First-principles data

Sn<sub>3</sub>SiGe<sub>4</sub> (Cm, no. 8), neutral tin vacancy (V<sub>Sn</sub>) (site 3 of 3), 32-atom supercell, referenced to the pure elements by r²SCAN+rVV10 (remark: doubtful: it includes the strain energy of another functional's geometry) => formation energy E<sub>f</sub> 1.85 eV